DFT results

formula  symmetry  system  method  remark  result
2H-WTe2  -  sheet, 1-layer  optB88-vdW  -  cleavage energy E_cl 0.4 J m⁻²
GeSi2N4  Imma  -  PBE+D3  -  theoretical largest spacing between adjacent energy levels near the Fermi level 1.940 eV; theoretical electronic gap between occupied and empty levels 1.940 eV
monoclinic Bi4Sb2Te9  Cm, monoclinic  sheet, 2L  PBE+D3(BJ)  doubtful  EA 4.3 eV
rock-salt LiCl  Fm-3m  (110) surface, 14.3 Å film  optB88-vdW  -  EA 1.5 eV